Simulation summary

Calculations on vacancy-mediated migration of Mn in TaN in P-62m (substitutional on the Ta site, paired with V_Ta) with PBEsol on r²SCAN geometries (remark: the same calculation in r2SCAN missed its lab check; may not be converged with the cell's size) yield an activation energy of diffusion at a fixed vacancy concentration of 4.67 eV. Calculations on molybdenum impurity atoms dissolved in Ni2Si in Pnma (Δμ_i ≤ 0 and vacancy E_f ≥ 0 as the only bounds on the rich limits, no limits from other compounds) with RPBE on r²SCAN geometries (remark: the same calculation in r2SCAN missed its lab check) yield a Q (V_Ni mechanism, equilibrium, Ni-rich, from the most stable site) of 2.65 eV and a Si-rich equilibrium activation enthalpy of diffusion via V_Ni, with its most stable site as the zero of energy of 1.88 eV. Calculations on an O atom (bonded to 2 In and 2 Ga at 1.92 to 2.52 Å) in amorphous In-Ga-Zn oxide (In:Ga:Zn = 1:2:1) (defect-free, quenched sample 8) with r2SCAN (remark: such values missed their lab check; a learned potential made the glass) yield a ¹⁷O QCC (C_Q) of -4.02 MHz and a quadrupole asymmetry parameter η of 0.79. Calculations on Ta2NiSe7 in C2/m (geometry optimized at the r²SCAN level, axis convention b < a < c) with LAK + Boltzmann transport with a constant mean free path (remark: not checked against measurements; without dispersion, so weakly bound layers or chains may lie too far apart; its Fermi surface is small, so slight doping could change this greatly) yield a Δρ_⊥/ρ_0 (orbital, averaged over three axes, Bλ = 100 T·nm) of 3.4 %, a Δρ_⊥/ρ_0 (orbital, averaged over three axes, Bλ = 1000 T·nm) of 94 %, an orbital Δρ/ρ (B ∥ I, three-axis average, Bℓ = 100 T nm) of 1.6 % and an orbital Δρ/ρ (B ∥ I, three-axis average, Bℓ = 1000 T nm) of 22 %. With r2SCAN, we obtain for an H atom (neighbours Ga at 1.65 Å (which has 2 O), Zn at 1.73 Å (3 O); nearest O at 2.62 and 2.63 Å) at an O vacancy holding one H (charge -1; as H on metal; the missing O was bonded to 2 Ga and 1 Zn; nearest metals Ga at 1.2 Å, Ga at 1.7 Å, Zn at 2.7 Å, Ga at 3.5 Å and Zn at 3.6 Å) in amorphous Ga-Zn-O with Ga:Zn = 1:1 (remark: such values missed their lab check, which had only other elements; a learned potential made the glass; metals trap two of the electrons) a ²H NMR quadrupolar coupling parameter C_Q of 0.079 MHz and a quadrupole asymmetry parameter η of 0.25. With r²SCAN+rVV10, we obtain for rock salt Al0.75Sc0.25N with As on 2.08% of the anion sites (cell and ions relaxed to zero stress, single Al36Sc12N47As SQS cell) an average QTAIM atomic charge of Al of 2.52 e, an average QTAIM atomic charge of Sc of 1.89 e, an average QTAIM atomic charge of N of -2.37 e and an average QTAIM atomic charge of As of -2.26 e. With HSE06, we obtain for V_O–2H complex near the interface of a-Al2O3 on a-SiO2 (distance from interface 1 into the amorphous Al2O3: 2.6 Å) (remark: one site in one model; the passivant doesn't stay bonded at the defect; this method missed its lab check) an A_iso(27Al) of the atom with the highest spin population, q = +1 of 1348.3 MHz. With r²SCAN+rVV10 on rescaled r²SCAN geometries, we obtain for diffusion of interstitial S in Ti2N in P42/mnm (resting state: S_N + kicked-out N) (remark: not checked against measurements; the lowest interstitial has a host atom off its site, which may take a high barrier to reach; in the undisturbed crystal it would dissolve less, bind to vacancies more strongly and perhaps move faster; reaching this path from the most stable site may cost more) a migration energy E_m along [001] excluding zero-point energy of 0.63 eV and a ZPE-corrected migration barrier in the [001] direction (ZPE from r2SCAN) of 0.61 eV. With r2SCAN, we obtain for V_O + F near the interface of a-HfO2 on a-SiO2 (distance from interface 1 into the amorphous HfO2: 2.7 Å) (remark: one site in one model; includes a wider rearrangement of the stack; a lower structure may be missing; not checked against measurements) a ΔE of the passivation reaction with F2 molecules as reference, E_F = midgap of a-HfO2 (ΔE < 0 exothermic) of -4.98 eV and a ΔE of the reaction defect + HF → passivated defect + 1/2 H2 at E_F = midgap of amorphous HfO2 (ΔE < 0 exothermic) of -2.17 eV. Calculations on a Co atom occupying an Y lattice site (Co_Y) in rhombohedral YOF with HSE06 (remark: less sure for a partly filled d or f shell; the host's gap may be too narrow; this method missed its lab check) yield a charge-state transition level (0/+) referenced to the VBM of 1.06 eV, a charge-state transition level (0/+) under the CBM of 5.58 eV, a charge-state transition level (-/0) referenced to the VBM of 2.48 eV, a charge-state transition level (-/0) under the CBM of 4.16 eV, a charge-state transition level (2-/-) referenced to the VBM of 5.48 eV and a charge-state transition level (2-/-) under the CBM of 1.16 eV. Calculations on an O atom (bonded to 1 In and 2 Ga; 2.97 Å from the defect) at interstitial H (charge -1; as a hydroxyl; nearest metals Ga at 2.5 Å, In at 2.7 Å, In at 2.9 Å, In at 2.9 Å and In at 3.0 Å) in amorphous In-Ga-Zn-O (In:Ga:Zn = 3:2:1) with HSE06 on r²SCAN geometries (remark: such values missed their lab check; a learned potential made the glass; it may ionize in a larger cell; metals trap two of the electrons, and in HSE06 such forms are almost never as stable as charge +1; includes a lasting rearrangement of the glass) yield a ¹⁷O QCC (C_Q) of 4.26 MHz. Calculations on c-Si (Fd-3m) at a substitutional Cd doping level of 7.7×10²⁰ cm⁻³ (atomic fraction 1.56%) (neutral dopants on a regular lattice, r2SCAN cell of the dopant-free crystal, SOC off) with TASK on r²SCAN geometries (remark: not checked against measurements; its carriers are neither clearly free nor bound; the valence band edge is ill-defined) yield a computed average majority-spin in-gap impurity band energy relative to the VBM of 0.10 eV, a computed onset of the in-gap majority-spin impurity band (VBM set to zero) of -0.09 eV, a computed energy from the top of the valence band to the top of the majority-spin impurity band within the bandgap of 0.34 eV, an in-gap impurity band filling (majority spin) of 75 %, a dopant (Cd) contribution to the spin-majority defect band in the gap of 15 % and a weight of the majority-spin in-gap impurity band on the neighbors of Cd of 24 %. Calculations on the activated complex in the gas-phase protolytic reaction between MoCl3I2 and HI that yields MoCl2I3 and HCl (on the doublet potential energy surface) with ωB97X-D3(BJ) yield a breaking molybdenum–chlorine bond distance of 2.50 angstrom, a Mayer bond order (MBO) of the Mo–Cl bond being broken of 0.71, a breaking hydrogen–iodine bond distance of 1.78 angstrom, a Mayer bond order (MBO) of the H–I bond being broken of 0.61, a r_Mo–I (forming bond) of 2.91 angstrom and a Mo–I Mayer bond order (forming bond) of 0.62. With r²SCAN+rVV10, we obtain for a free-standing TiO2(110) thin film (rutile, P42/mnm, 6 cation layers) (2 × 1 lateral supercell, no passivation, Dy_Ti ×2 and V_O ×1 per 38 Å² cell, dopants in the mid-slab layers) (remark: not checked against measurements) a mean effective coordination number (ECoN) of Dy of 6.7, a mean Dy–ligand bond length of 2.301 angstrom, a mean net atomic charge of Dy from Bader analysis of 2.12 e, a closest Dy···Dy contact distance of 4.04 angstrom, a d_min(Dy–V_O) of 1.39 angstrom and an average change in bond vectors far from the dopants of 0.02 angstrom. With r2SCAN, we obtain for a Ga atom (bonded to 5 O; 2.53 Å from the defect) at interstitial H (charge -1; as a hydroxyl; nearest metals Ga at 2.5 Å, Ga at 2.5 Å, Ga at 2.8 Å, Ga at 2.9 Å and Ga at 3.1 Å) in Ga2O3 in the amorphous phase (remark: not checked against measurements; a learned potential made the glass; metals trap two of the electrons; without the cell's charged background, about 0.2 eV higher per unit of positive charge; with the core hole its sign may differ) an initial-state contribution to the Ga 1s binding energy shift from the average over Ga atoms in the defect-free film of -0.15 eV and a Ga 1s binding energy shift without final-state effects, relative to the same atom in the absence of the defect of -0.23 eV. Calculations on the F_S defect in freestanding single-layer 2H-MoS2 at +4% biaxial strain with r²SCAN+rVV10 (remark: not checked against measurements) yield an E_f(q=0), references F2 gas and α-S of -0.59 eV. With RPBE//rev-vdW-DF2, we obtain for *HCHO → *HCO + *H on Mo(110) predosed with bromine to 6.2 atoms nm⁻² (periodic surface cell of 1.12 square nanometres) (remark: not checked against measurements) a ΔE_r (each adsorbed species calculated separately) of -0.58 eV. With transition-state theory on r²SCAN+rVV10 with PBEsol's prefactor, we obtain for a Pt adatom on Pd(100) (remark: this method missed its lab check on barriers; the slab's magnetism may be an artefact; the prefactor is assumed, and may be tenfold off) an exchange rate per path with a surface atom at 25 °C of 0.11 s⁻¹, an exchange rate per path with a surface atom at 100 °C of 53 s⁻¹, an exchange rate per path with a surface atom at 250 °C of 60000 s⁻¹ and an exchange rate per path with a surface atom at 400 °C of 2.9e+06 s⁻¹. With HISS, we obtain for a near-interface N vacancy with incorporated Cl in the Si3N4/Si(001) stack (depth in Si = 0.1 Å, relative to interface 1) (remark: one site in one model; the defect moves or rebonds away from this site; includes a wider rearrangement of the stack; the same calculation in HSE06 missed its lab check) a (+2/0) charge transition level above the Si VBM of 0.31 eV. With HSE06, we obtain for a Si-on-C antisite defect complexed with a vanadium atom occupying a Si lattice site in 4H-SiC (4H polytype, charge -1, spin 1, on the quasi-cubic site of C and the quasi-cubic site of Si, about C3v symmetry, nucleus: Si with 4 C at 1.83 to 1.94 Å and 1 V at 2.64 Å, 2.64 Å from the atom with the most spin, mean of 3 alike) a site spin magnetisation (Voronoi-cell integration) of 0.024 electrons, a site-projected net spin of s character (PAW sphere) of 0.002 electrons, a p-projected spin magnetization within the atom's PAW sphere of -0.003 electrons and a d-orbital spin population in the atom's PAW sphere of 0.010 electrons. With r²SCAN+rVV10, we obtain for a C atom (bonded to 2 H, C and Al; C-C 1.54 Å, C-Al 1.95 Å) of intact adsorbed AlEt2Cl on (101) face of alpha-cristobalite SiO2 carrying 4.9 hydroxyls per square nanometre as single silanols (areal coverage of 0.61 per square nanometer) a C-H bond distance of 1.10 angstrom and a height z (z = 0 at the top heavy atom of the adsorbate-free surface) of 2.9 angstrom. With RPBE on rescaled rev-vdW-DF2 geometries, we obtain for W substituting for one Si atom in the top layer of Si/Ti-terminated Ti5Si3(0001) (remark: the same calculation in rev-vdW-DF2 missed its lab check on pure metals) a substitution energy of W for Si relative to bulk W and bulk Si of 3.06 eV. With PBEsol ΔSCF on r²SCAN geometries, we obtain for N on O's site next to Sc on Hf's site in HfZrO4 in Pc (polar orthorhombic phase, Hf and Zr in alternate (001) planes, charge 0, on the O site with 2 Hf at 2.04 to 2.13 Å and 1 Zr at 2.17 Å, atom: N with 1 O at 1.52 Å, 1 Hf at 2.13 Å, 1 Sc at 2.21 Å and 2 Zr at 2.25 to 2.84 Å, part of the defect) (remark: such values missed their lab check) a ΔE_B(N 1s) relative to N_O (q = -1) of 2.21 eV. Calculations on a Mg atom occupying a B lattice site (Mg_B) in hexagonal BN (total magnetization (μB): 2 for q = +1, 1 for q = 0) with HSE06 + one-dimensional multiphonon theory (remark: it has rearranged away from the named sites; such values missed their lab check badly, and real capture can be far faster) yield a direct non-radiative multiphonon capture cross-section for holes at room temperature, defect initially in charge state 0 of 2.9e-15 cm², a direct non-radiative multiphonon capture cross-section for holes at 150 K, defect initially in charge state 0 of 3.3e-15 cm², a direct non-radiative multiphonon capture cross-section for holes at 450 K, defect initially in charge state 0 of 2.9e-15 cm², a C_p (300 K, direct multiphonon capture, defect charge q = 0 before capture) of 2.1e-08 cm³/s and an activation energy of the hole capture cross section near 300 K for charge state 0 of 0.00 eV.